Calculated properties

crystal & symmetry & system & method & remark & net spin moment [μB per atom] & measured \\
\hline
Mn3Ge & No. 194 & +2.4% [1-100] uniaxial strain & DFT-PBEsol & - & 1.1 & unstrained Mn3Ge (D0_22, I4/mmm): saturation moment per atom 0.23 μB (298 K, composition Mn3.4Ge) \\
InCrFCl2 & No. 123 & ↑↑ spin arrangement & DFT (r2SCAN) & - & 0.8 & - \\
CoPdAu2In & No. 156 & +2% [0001] uniaxial strain & AM05 & - & 0.0 & - \\
Nb2MnFeIr2Al2 & P-4m2 & +0.75% biaxial strain in the (001) plane & MS1 & - & 0.1 & - \\
MnCd2 & No. 123 & in the MnAl2 lattice & DFT-PBEsol & - & 0.7 & - \\
EuHCl & No. 129 & +1% [110] uniaxial strain & PBEsol+SOC & - & 2.3 & - \\
Mo3Co4Sn2 & No. 164 & - & DFT-PBEsol & - & 0.6 & - \\
MnNiGe & No. 194 & ↑↑ spin arrangement & MVS & - & 1.2 & - \\
PtCo5Al6 & No. 65 & - & WC & - & 0.1 & - \\
V2Ni3 & No. 63 & - & DFT-PBEsol & - & 0.2 & - \\
Rb2NaSmCl6 & Fm-3m & - & DFT-PBEsol & - & 0.5 & - \\
Fe9Al2Pt & No. 164 & - & DFT-PBEsol & - & 1.7 & - \\
Fe5Cu3 & No. 166 & - & DFT-PBEsol & doubtful & 1.5 & - \\
NiB2O4 & No. 15 & two-up, two-down spin sequence & hybrid DFT (HSE06) & - & 0.0 & - \\
HfV2In & P4/mmm & on the lattice of HfZr2In & r2SCAN+SOC & - & 1.2 & - \\
CrTa4NbC6 & No. 10 & - & r2SCAN+rVV10 & - & 0.2 & - \\
W2Fe3Sb & No. 194 & - & GAM & - & 1.2 & - \\
Zr3FeSe6 & No. 148 & - & PBEsol+SOC & - & 0.3 & - \\
La3NdTe4Cl4 & Pmm2 & - & B3PW91 & - & 0.2 & - \\
VMo2Se2Te4 & No. 156 & - & SCAN+rVV10 & - & 0.1 & - \\
Sr3NiN2O & No. 123 & (001)-plane biaxial strain: +1.5% & EV93 & - & 0.0 & - \\
Mn2Ga3 & No. 164 & alternating spin-up and spin-down (11-20) planes & DFT-PBEsol & - & 0.0 & - \\
Co5Al3 & No. 65 & - & DFT-PBEsol & - & 0.5 & - \\
CuZnS2O8 & C2/m & +0.75% biaxial strain in the (001) plane & hybrid DFT (HSE06) & - & 0.1 & - \\